First-principles data

zircon-type hafnium(IV) silicate, Al atom occupying a Hf lattice site by r2SCAN with HSE06 band edges → acceptor ionization energy (-1/0) 1.35 eV, charge-state transition level (-1/0) under the CBM 5.90 eV
At1 F1 Pb1 (P4/nmm) by r2SCAN+rVV10 → average volume per atom 28 A^3/atom
Ga5 P3 Se3 (Pmm2), antisite Se on the Ga sublattice, 2h site at (0.5, 0.16, 0.5) by r2SCAN with HSE06 band edges (remark: further charges may be stable) → charge-state transition level (0/+1) referenced to the VBM 0.13 eV, donor ionization energy (0/+1) 1.46 eV, acceptor ionization energy (-1/0) 0.34 eV, charge-state transition level (-1/0) under the CBM 1.25 eV, charge-state transition level (-3/-1) referenced to the VBM 1.54 eV, charge-state transition level (-3/-1) under the CBM 0.05 eV
wurtzite aluminium nitride, Au hopping between interstitial positions, 1- charge state by RPA+ on HSE06's orbitals (remark: this method missed its lab check) → migration energy within the (0 0 1) plane 0.55 eV
V<sub>2</sub>O<sub>5</sub> (divanadium pentoxide) (Cmcm), F atom occupying an O lattice site, Wyckoff position 8f (0, 0.04, 0.12) by r2SCAN+rVV10 with HSE06 band edges → spectral width of the emission at room temperature (h⁺ capture, initial q = 0) 0.47 eV
scheelite-type BaWO4 (I41/a) by r2SCAN → average volume per atom 17 A^3/atom
ordered Hg<sub>0.75</sub>Zn<sub>0.25</sub>S (P-43m), Fe atom occupying a Zn lattice site, optimal growth conditions for forming the defect by r2SCAN+rVV10 with HSE06 band edges → defect formation enthalpy with the Fermi energy at midgap -0.13 eV
cobalt germanide Co<sub>8</sub>Ge (I4/mmm), (301) surface, top layer Co<sub>8</sub>Ge, then Co<sub>8</sub>Ge by r2SCAN → atom-projected moment m of the Co atoms closest to the surface 1.95 μ_B
Cd1 Cu2 Se3 Si1 Te1 (Cm), Li atom occupying a Cd lattice site, optimal growth conditions for forming the defect by r2SCAN with HSE06 band edges → energy of formation for net charge 0 with the electron chemical potential at the VBM 0.67 eV, energy of formation for net charge -1 with the electron chemical potential at the VBM 0.72 eV
HfO<sub>2</sub> (hafnium(IV) oxide) (Pca2<sub>1</sub>), O monovacancy complexed with a La atom occupying a Hf lattice site by HSE06 (remark: shallow levels aren't counted) → most positive stable net charge 2 e, lowest stable q -3 e
lanthanum cobalt carbide LaCoC<sub>2</sub> (Cc), (001) surface, top layer a half-occupied layer of La, then C by r2SCAN → workfunction 2.0 eV
C (Fd-3m), Al on C's site next to B on C's site by HSE06 → complex binding energy for p-type limit, E<sub>F</sub> = E<sub>v</sub> (> 0 is attractive) 2.32 eV, complex binding energy for E<sub>F</sub> = E<sub>v</sub> + E<sub>g</sub>/2 (> 0 is attractive) -1.64 eV, complex binding energy for n-type limit, E<sub>F</sub> = E<sub>c</sub> (> 0 is attractive) -3.09 eV, complex binding energy for neutral pair from neutral constituents (> 0 is attractive) 2.36 eV
intermetallic ScRh<sub>4</sub>In<sub>3</sub>(101) surface (I4/mmm), top layer a half-occupied layer of In, then Rh, In, Rh and Sc by r2SCAN → γ<sub>surf</sub> 1.7 J m⁻²
Cu1 Mg1 O8 Se2(10-2) surface (P2<sub>1</sub>/c), top layer O, then a half-occupied layer of Cu and O, from the bulk band edges by HSE06 → IP 9.4 eV
ordered Mg<sub>0.25</sub>Hg<sub>0.75</sub>S(100) surface (P-43m), top layer a half-occupied layer of Hg, then 2 S by r2SCAN+rVV10 → γ<sub>surf</sub> 0.3 J m⁻²
indium gallium sulfide InGaS<sub>3</sub> (Cmc2<sub>1</sub>), In monovacancy, optimal growth conditions for forming the defect by r2SCAN+rVV10 with HSE06 band edges (remark: further charges may be stable) → energy of formation for net charge -3 with the electron chemical potential at the VBM 7.13 eV
ScAgAu3 (I4/m), random alloy by r2SCAN → alloy formation energy relative to the end members -33.5 meV per atom, solid-solution interaction parameter W -0.223 eV per shared site, density 13.94 g/cm3, volume expansion relative to Vegard's rule 0.0 %
rutile GeO2 (P42/mnm), Sb on Ge's site next to a vacancy of O by r2SCAN → charge-state transition level (+1/+3) referenced to the VBM 0.28 eV
barium cobalt niobium oxide Ba<sub>4</sub>CoNbO<sub>8</sub> (Cmmm), (010) surface, top layer O, then Ba<sub>2</sub>O by r2SCAN+U → atom-projected moment m of the Co atoms closest to the surface 2.92 μ_B
orthorhombic calcium bismuth tantalate, O monovacancy, Wyckoff 4a (0, 0.33, 0.43), at the chemical potential limit that most favors the defect by r2SCAN with HSE06 band edges (remark: further charges may be stable) → defect formation enthalpy with the Fermi energy at midgap 0.82 eV
CdGeN2 (Pna21), N vacancy, site 4a at 0.11 0.16 0.42 by r2SCAN with HSE06 band edges (remark: further charges may be stable) → emission FWHM at room temperature for electron capture in charge state +3 0.50 eV
beta-Ga2O3 (C2/m), Be on Ga's site next to Fe on Ga's site by r2SCAN → charge-state transition level (0/+1) referenced to the VBM 0.71 eV, acceptor ionization energy (-1/0) 1.07 eV, charge-state transition level (-2/-1) referenced to the VBM 3.56 eV
As1 Ge1 Te3(10-12) surface (P-31m), top layer Te, then Te, GeAs, Te and Te, from the bulk band edges by r2SCAN+rVV10 → electron affinity 4.4 eV
Cu6 S8 Se4 Sn3 Zn3 (Cm), Se monovacancy, Wyckoff 2a (0.55, 0, 0.08), at the chemical potential limit that most favors the defect by r2SCAN with HSE06 band edges (remark: further charges may be stable) → energy of formation for net charge 0 with the electron chemical potential at the VBM 1.10 eV